Compound, Case, Method, Remark, Result
a-In–Ga–Zn–O with cation ratio In:Ga:Zn = 3:1:2, "O atom (bonded to 3 In and 1 Ga; 3.81 Å from the defect) at interstitial H (charge +1; as a hydroxyl; nearest metals In at 2.6 Å, In at 2.6 Å, In at 2.7 Å, Ga at 2.8 Å and Ga at 2.9 Å)", HSE06 on r2SCAN geometries, such values missed their lab check; a learned potential made the glass, ¹⁷O quadrupolar coupling constant C_Q -3.54 MHz
CF2/α-MoO3(010) (clean surface), "molecular adsorption, coverage 0.77 nm⁻²", r2SCAN+rVV10, "electrons probably enter the slab's conduction band, so it's sensitive to the cell and method", shortest bond from adsorbate C to surface O 1.37 Å; largest change in C–F bond distance upon adsorption 0.031 Å
gas-phase reaction Rh(hfac)(CO)2 → Rh(hfac)(CO) + CO, hfac: hexafluoroacetylacetonato, PBE0-D3(BJ), -, "Rh-L bond length in the reactant (L = leaving ligand, bound through C) 1.841 Å; sum of Wiberg-Mayer bond orders to the leaving ligand 1.02; reciprocal of the compliance constant of the bond that breaks 329 N/m; Bader charge of the leaving ligand in the reactant -0.04 e; vertical bond dissociation energy, electronic energy only 242 kJ/mol"
CuAu-type InGaAs2, "complex of a H interstitial defect and a missing Ga atom, ordered alloy, lowest-energy configuration for each charge state", r²SCAN, not checked against measurements, "lowest principal value of the defect elastic dipole, q = -1, Fermi energy at the valence-band maximum (expansion positive) -4.9 eV; intermediate principal double-force moment of the defect (elastic dipole, positive = expansive), charge -1, Fermi level at the top of the valence band -1.3 eV; largest principal elastic dipole component, q = -1, Fermi level referenced to and set at the VBM (positive sign for lattice dilation) -1.0 eV"
a free-standing (110) film of 4 cation layers cut from monoclinic (P21/c) Hf0.5Zr0.5O2, "Hf and Zr in alternate planes, bare", LDA on r2SCAN+rVV10 geometries, not checked against measurements, surface energy (mean of both faces) 1.58 J m⁻²; ΔE vs. bulk monoclinic (P21/c) 941.3 meV per cation; parent-crystal ΔE vs. bulk monoclinic (P21/c) 0.3 meV per cation; magnitude of the vacuum potential step across the slab 0.03 eV
one Bi atom on free-standing monolayer 1H-WS2 with two neighbouring empty S columns, -, RPBE on r2SCAN+rVV10 geometries, not checked against measurements, cross-layer diffusion barrier starting at the landing site 5.28 eV
amorphous In2O3 (a-In2O3), "In atom (bonded to 6 O at 2.11 to 2.31 Å) (the 2nd highest in coupling of 3 such), quenched structure 3, no defects", r2SCAN with semicore states, "such values missed their lab check, which had only other elements; a learned potential made the glass; the sign means little, as η is near 1", ¹¹⁵In nuclear quadrupole coupling constant (C_Q) 214 MHz
regular Al-O bond near the interface of orthorhombic Hf0.5Zr0.5O2(100) on amorphous Al2O3, "1.1 Å into the amorphous Al2O3 from interface 1, total charge 0, reaction: Al-O + H2 → Al-H + H-O", r2SCAN+rVV10, one path at one site in one model; an end point may not be fully relaxed; not checked against measurements, energy change from the isolated neutral site and gaseous H2 to the initial state 1.77 eV; apparent reaction barrier measured from the isolated neutral site and gaseous H2 2.49 eV; ΔE_FS vs. neutral site + H2(g) 2.11 eV
wurtzite AlN with As on 4.17% of the anion sites, "stress-free, Al48N46As2 cell", r²SCAN, -, longitudinal wave velocity along the c axis at constant electric displacement 10.88 km s⁻¹
"bare RuAl(110) following nitrogen adsorption, 12.0 × 10¹⁴ cm⁻² N added", A = 1.00 nm² per surface cell, r2SCAN+rVV10, "a rebuilt layer, which a real surface needn't reach; r2SCAN+rVV10's magnetism here may be an artefact", "N_broken (back bonds, per cell) 34"
In-site Sn in free-standing InSe single layer, -, HSE, "such sites, shapes and spins missed their lab check", "total spin moment, charge state +1 0.0 μ_B; nearest-neighbour Sn–Se distance in charge state +1 2.60 Å; net Bader charge of Sn in the +1 charge state 0.84 e; total spin moment, charge state 0 1 μ_B; nearest-neighbour Sn–Se distance in charge state 0 2.66 Å; net Bader charge of Sn in the 0 charge state 0.77 e"
bare Ir(111) surface, "Si atom (bonded to 2 F, and to 2 Ir of the surface) of intact adsorbed SiF2, 0.98 nm⁻² coverage", PBEsol ΔSCF on r2SCAN+rVV10 geometries, not checked against measurements, "Si 2p3/2 binding energy shift relative to Si bonded to 2 F in gas-phase SiF2, with the work function of the adsorbate-free surface added -3.94 eV"
"SiO2(101) (α-cristobalite, 4.9 single silanols/nm²)", "band of the O-H stretch of weakly hydrogen-bonded OH bonded to Si (one mode per cell) at the reacting site after the step Mo(CO)6 → Mo(CO)5* + CO, A_cell = 1.6 nm²", r2SCAN+rVV10, the product may have lower forms, ⟨d⟩ of the stretching bonds 0.962 Å; Cartesian force constant of the bonded pair projected onto the bond axis 49.4 eV/Å²; hydrogen-to-oxygen distance in the hydrogen bond 2.44 Å
gas-phase reaction C2H4 → C2H2 + H2, -, RPBE//PBE0-D3(BJ), not checked against measurements, reaction enthalpy at 298 K 175.2 kJ/mol
"Si3N4 (amorphous, 4.3 NH2 + 4.3 NH per nm²)", "C atom (in C2F3O2; bonded to 3 F and C) of reacted CF3COOH (split into C2F3O2 (on Si) and H (on N)), 0.86 nm⁻² coverage", r2SCAN ΔSCF on r2SCAN+rVV10 geometries, "not checked against measurements; one small patch, and a learned potential made the glass; the surface is metastable, as it has a lower form; other products may be lower; less sure, as electrons probably drifted into a level that the hole pulls down", chemical shift ΔE_b of the carbon 1s binding energy relative to carbon bonded to 3 fluorine atoms and to carbon in CF3COOH vapour -1.95 eV; core-hole screening contribution to the C 1s binding energy shift with respect to C bound to 3 F and another C in gaseous CF3COOH -1.09 eV
gaseous Co(acac)3⁻, "quartet, anion of: tris(acetylacetonato)cobalt", ωB97X-D3(BJ), -, shortest central atom–ligand distance d(Co–O) 2.090 Å; longest center-to-ligand Co–O distance 2.095 Å; smallest oxygen–cobalt–oxygen angle 87 deg; maximum O–Co–O valence angle 178 deg
"Gd/Nb co-substituted Pca2₁ ZrO2 (Gd on 6.25% of cation sites, Nb on 6.25% of cation sites)", "fully relaxed Zr28Gd2Nb2O64 supercell, one special quasi-random structure", r2SCAN+rVV10, -, average effective coordination number of Gd 6.8; average bond length l_av of Gd 2.292 Å; average effective coordination number of Zr 6.7; average bond length l_av of Zr 2.146 Å; average effective coordination number of Nb 6.4; average bond length l_av of Nb 2.042 Å
tetragonal-phase Hf0.5Zr0.5O2 with space group P42/nmc, "lattice-matched to the polar phase's (101) plane under -1% biaxial strain, own minimum-energy orientation, cation disorder from a single Hf16Zr16O64 SQS", r2SCAN+rVV10, this method missed its lab check, "orientationally averaged static dielectric constant, clamped cell 49.6; static ε^S_33 in the film frame, fourfold axis at ~45° to the film normal 45.9; ε_min^S (static, smallest principal value) 17.5; intermediate principal static dielectric constant at constant strain 61.0; largest principal static dielectric constant at fixed strain 70.3"
wurtzite-structure AlN with 16.7% of its cation sites occupied by B, "film orientation (0001), biaxial strain -2%, one Al40B8N48 SQS, switching path: uniform, via layered hexagonal", r2SCAN+rVV10, -, average volume per cation in the transition-state structure 19.11 Å3; (c/a)_TS 1.705; calculated bandgap (at the transition state) 3.79 eV
bare Cu(111), "H2 adsorbed on a full inhibitor layer of butylphosphonic acid (bound by BuPO3H2 → PC4H10O3* + ½ H2; 5.4 per nm²), 1.48 nm² cell", optB88-vdW//r2SCAN+rVV10, r2SCAN+rVV10 missed its lab check on layers' densities and losses; includes a rearrangement of the surface, molecular ΔE_ads (negative for binding) -0.05 eV
the reaction 3 MoH2Cp2(g) + SiH4(g) → Mo3Si(s) + 6 CpH(g) + 2 H2(g), -, optB88-vdW//rev-vdW-DF2, "this method missed its lab check, putting depositions too far uphill", "reaction energy without zero-point or thermal corrections -0.69 eV; thermodynamic driving force as ΔG of reaction at 200 °C, each gas at 1 bar -3.58 eV; thermodynamic driving force as ΔG of reaction at 300 °C, each gas at 1 bar -4.22 eV; thermodynamic driving force as ΔG of reaction at 400 °C, each gas at 1 bar -4.84 eV"
non-crystalline SiCN hydrogenated to 39 at.% H (cell formula Si36N22C28H54), "one NH3 molecule, bottleneck site of one cell, centred 1.38 Å from the nearest atom of the original gas-free glass, encircled by 12 Si, 5 C and 7 N ring atoms, nearest contact hydrogen to hydrogen at 1.83 Å", r2SCAN+rVV10, not checked against measurements; the glass is a bond-switching model; a lower path may be missing, "permeation barrier (highest point on the lowest-barrier path through the glass, relative to the free gas) 1.17 eV; energy barrier for diffusion along the easiest path through the glass (highest point minus lowest-energy site) 1.75 eV; zero-point contribution to the permeation barrier 0.13 eV"
"ZrO2 in the antipolar Pbca structure, dual-substituted on the cation sublattice with 6.25% Y and 6.25% Ta", "lattice-matched to the polar phase's (001) plane under 0% biaxial strain, own minimum-energy orientation, cation disorder from a single Zr28Y2Ta2O64 SQS", r2SCAN+rVV10, not checked against measurements, energy relative to the polar orthorhombic Pca2_1 film -13.4 meV per formula unit
amorphous In-Ga oxide (In:Ga = 1:1), "In atom (neighbours O at 2.03, 2.07, 2.08 and 2.12 Å; nearest metal In at 3.25 Å; 2.13 Å from the defect) at an O vacancy (charge +1; the missing O was bonded to 3 In and 1 Ga; nearest metals In at 1.9 Å, In at 2.1 Å, Ga at 2.4 Å, In at 2.6 Å and In at 3.8 Å)", r²SCAN, a learned potential made the glass; this form is never the stable one in HSE06, s contribution to the local spin moment in the PAW sphere 0.012 electrons; atomic p spin population (PAW sphere) 0.013 electrons; d-orbital spin population in the atom's PAW sphere 0.010 electrons